Calculated properties

When an O atom (bonded to 2 In and 1 Ga; 2.52 Å from the defect) at an O vacancy with two H 3.5 and 4.1 Å away (charge 0; as two H on metals; the missing O was bonded to 1 In and 2 Ga; the metals nearest to the vacant site are Ga at 2.0 Å, In at 2.0 Å, Ga at 2.3 Å, In at 3.0 Å and In at 3.5 Å) in amorphous In-Ga oxide (In:Ga = 1:2) is calculated with r2SCAN meta-GGA (remark: such values missed their lab check; a learned potential made the glass), the quadrupole coupling C_Q of ¹⁷O is 4.96 MHz and the field-gradient asymmetry η is 0.32.
We ran HSE06 on r²SCAN geometries on an O atom (bonded to 3 In and 1 Ga at 2.03 to 2.21 Å) in a-InGaO (In:Ga = 2:1) (melt-quench model no. 5, without defects) (remark: such values missed their lab check; a learned potential made the glass) and found that its quadrupole coupling C_Q of ¹⁷O is -1.71 MHz.
When an O atom (bonded to 2 In and 1 Ga; 2.94 Å from the defect) at an O vacancy holding one H (charge +1; as H on metal; the missing O was bonded to 2 In and 2 Ga; nearest metals Ga at 1.9 Å, Ga at 2.4 Å, In at 2.4 Å, In at 2.8 Å and In at 3.4 Å) in amorphous In-Ga-Zn oxide (In:Ga:Zn = 2:3:1) is calculated with r2SCAN meta-GGA (remark: such values missed their lab check; a learned potential made the glass), the quadrupole coupling C_Q of ¹⁷O is 5.01 MHz and the field-gradient asymmetry η is 0.11.
When an O atom (bonded to 1 In and 2 Zn; to 1 In and 3 Zn without the defect; 3.26 Å from the defect) at interstitial H (charge -1; as a hydroxyl; nearest metals Zn at 2.3 Å, Zn at 2.4 Å, Zn at 2.5 Å, Zn at 2.5 Å and Zn at 2.5 Å) in a-InZnO (In:Zn = 1:3) is calculated with r2SCAN meta-GGA (remark: such values missed their lab check; a learned potential made the glass; it may ionize in a larger cell; metals trap two of the electrons, and in HSE06 such forms are almost never as stable as charge +1), the quadrupole coupling C_Q of ¹⁷O is 4.43 MHz and the field-gradient asymmetry η is 0.51.
When an O atom (bonded to 3 In; 3.10 Å from the defect) at an O vacancy with one H 2.1 Å away (charge -1; as H on metal; the missing O was bonded to 3 In; the metals nearest to the vacant site are In at 1.6 Å, In at 1.8 Å, In at 2.1 Å, In at 3.6 Å and In at 3.8 Å) in amorphous In2O3 is calculated with r2SCAN meta-GGA (remark: such values missed their lab check; a learned potential made the glass; it may ionize in a larger cell; metals trap two of the electrons, and in HSE06 such forms are almost never as stable as charge +1), the quadrupole coupling C_Q of ¹⁷O is 5.02 MHz and the field-gradient asymmetry η is 0.17.
When an O atom (bonded to 1 In, 2 Ga and 1 Zn; to 1 In, 1 Ga and 2 Zn without the defect; 3.99 Å from the defect) at an O vacancy (charge +2; the missing O was bonded to 1 In and 2 Zn; nearest metals Zn at 2.0 Å, In at 2.2 Å, Zn at 2.4 Å, Ga at 2.7 Å and Ga at 2.7 Å) in amorphous InGaZnO4 is calculated with HSE06 on r²SCAN geometries (remark: such values missed their lab check; a learned potential made the glass), the quadrupole coupling C_Q of ¹⁷O is 2.09 MHz.
We ran HSE06 on r²SCAN geometries on an O atom (bonded to 1 In and 2 Ga; 2.34 Å from the defect) at an O vacancy holding two H (charge +2; as one H on metal and a hydroxyl; the missing O was bonded to 1 In and 2 Ga; nearest metals Ga at 1.8 Å, Ga at 1.9 Å, In at 2.3 Å, Ga at 3.1 Å and Ga at 3.3 Å) in a-InGaO (In:Ga = 1:5) (remark: such values missed their lab check; a learned potential made the glass) and found that its quadrupole coupling C_Q of ¹⁷O is 5.73 MHz.
When an O atom (bonded to 2 Ga and 2 Zn; 3.03 Å from the defect) at an O vacancy holding one H (charge -1; as H on metal; the missing O was bonded to 2 In and 2 Zn; nearest metals Zn at 1.7 Å, In at 1.8 Å, Zn at 2.0 Å, In at 2.4 Å and In at 3.5 Å) in a-In–Ga–Zn–O with cation ratio In:Ga:Zn = 2:1:3 is calculated with HSE06 on r²SCAN geometries (remark: such values missed their lab check; a learned potential made the glass; it may ionize in a larger cell; metals trap two of the electrons, and in HSE06 such forms are almost never as stable as charge +1), the quadrupole coupling C_Q of ¹⁷O is 4.45 MHz.
When an O atom (bonded to 2 Ga and 2 Zn at 1.87 to 2.29 Å) in amorphous In-Ga-Zn oxide (In:Ga:Zn = 1:1:2) (defect-free, quenched sample 8) is calculated with r2SCAN meta-GGA (remark: such values missed their lab check; a learned potential made the glass), the quadrupole coupling C_Q of ¹⁷O is 3.86 MHz and the field-gradient asymmetry η is 0.40.
We ran r2SCAN meta-GGA on an O atom (bonded to 2 In and 1 Ga at 1.89 to 2.20 Å) in a-In–Ga–Zn–O with cation ratio In:Ga:Zn = 3:1:1 (melt-quench model no. 6, without defects) (remark: such values missed their lab check; a learned potential made the glass) and found that its quadrupole coupling C_Q of ¹⁷O is 6.39 MHz and its field-gradient asymmetry η is 0.39.
When an O atom (bonded to 3 Ga and 1 Zn; to 3 Ga without the defect; 3.33 Å from the defect) at an O vacancy (charge 0; the missing O was bonded to 3 Ga; nearest metals Ga at 1.2 Å, Ga at 1.7 Å, Ga at 2.6 Å, Ga at 3.1 Å and Ga at 3.1 Å) in amorphous Ga-Zn oxide (Ga:Zn = 5:1) is calculated with HSE06 on r²SCAN geometries (remark: such values missed their lab check; a learned potential made the glass; includes a lasting rearrangement of the glass; the sign means little, as η is near 1), the quadrupole coupling C_Q of ¹⁷O is -3.81 MHz.
We ran HSE06 on r²SCAN geometries on an O atom (bonded to 2 Ga and 1 Zn; 1.71 Å from the defect) at interstitial H (charge -1; as a hydroxyl; nearest metals Ga at 2.5 Å, Zn at 2.5 Å, Zn at 2.5 Å, Zn at 2.6 Å and Ga at 2.7 Å) in a-GaZnO (Ga:Zn = 2:1) (remark: such values missed their lab check; a learned potential made the glass; metals trap two of the electrons; includes a lasting rearrangement of the glass) and found that its quadrupole coupling C_Q of ¹⁷O is 4.74 MHz.
We ran r2SCAN meta-GGA on an O atom (bonded to 1 In, 1 Ga and 2 Zn at 1.92 to 2.23 Å) in a-In–Ga–Zn–O with cation ratio In:Ga:Zn = 1:3:6 (melt-quench model no. 5, without defects) (remark: such values missed their lab check; a learned potential made the glass) and found that its quadrupole coupling C_Q of ¹⁷O is 3.10 MHz and its field-gradient asymmetry η is 0.50.
When an O atom (bonded to 2 In and 1 Zn; 3.93 Å from the defect) at an O vacancy holding one H (charge -1; as H on metal; the missing O was bonded to 4 In; nearest metals In at 2.0 Å, In at 2.5 Å, In at 2.5 Å, Ga at 2.7 Å and In at 3.2 Å) in amorphous In-Ga-Zn oxide (In:Ga:Zn = 10:1:1) is calculated with r2SCAN meta-GGA (remark: such values missed their lab check; a learned potential made the glass; it may ionize in a larger cell; metals trap two of the electrons, and in HSE06 such forms are almost never as stable as charge +1; includes a lasting rearrangement of the glass), the quadrupole coupling C_Q of ¹⁷O is 2.69 MHz and the field-gradient asymmetry η is 0.24.
When an O atom (bonded to 1 In and 2 Zn; to 2 In and 2 Zn without the defect; 1.54 Å from the defect) at interstitial H (charge -1; as a hydroxyl; nearest metals Zn at 2.3 Å, Zn at 2.5 Å, Zn at 2.5 Å, Zn at 2.6 Å and Zn at 2.9 Å) in amorphous In-Ga-Zn oxide (In:Ga:Zn = 1:1:4) is calculated with HSE06 on r²SCAN geometries (remark: such values missed their lab check; a learned potential made the glass; metals trap two of the electrons, and in HSE06 such forms are almost never as stable as charge +1; includes a lasting rearrangement of the glass), the quadrupole coupling C_Q of ¹⁷O is 2.49 MHz.
We ran HSE06 on r²SCAN geometries on an O atom (bonded to 3 Ga; 3.09 Å from the defect) at interstitial H (charge -1; as a hydroxyl; nearest metals Ga at 2.4 Å, Ga at 2.5 Å, Ga at 2.6 Å, Ga at 2.6 Å and Ga at 2.9 Å) in amorphous Ga2O3 (remark: such values missed their lab check; a learned potential made the glass; metals trap two of the electrons; includes a lasting rearrangement of the glass) and found that its quadrupole coupling C_Q of ¹⁷O is 4.43 MHz.